formula, functional, remark, ion-clamped dielectric constant, total static dielectric constant
a-Si0.67N0.17H0.16 (density 2.361 g/cm³), r2SCAN+rVV10, a learned potential made the glass, 12.9, 15.6